Simulation summary

Compound & Symmetry & Case & Theory & Volume [Å³ per atom] \\
\hline
Al4 S4 Se1 Te1 & Imm2 & - & MACE-MPA-0+D3(BJ) (machine-learned potential) & 24.0 \\
H4 La4 S2 Se1 Te1 & C2/m & - & PET-MAD-S 1.6 (machine-learned potential) & 19.8 \\
krypton & Pm-3n & under 6 GPa pressure & LDA & 28.6 \\
Ba1 Si1 Sn1 Zn2 & I4mm & - & LDA & 21.5 \\
C1 N1 Nb1 Zr1 & P4/mmm & - & PET-OMAD-S (machine-learned potential) & 11.4 \\
Ba2 O6 Ta1 Ti1 & P4/mmm & - & SCAN+rVV10 & 13.2 \\
Au1 Cu2 Ni1 Sn8 & I4/mmm & - & r²SCAN & 22.5 \\
tellurium disulfide & P-3m1 & -1.5% equibiaxial strain in (0001) & rev-vdW-DF2 & 24.0 \\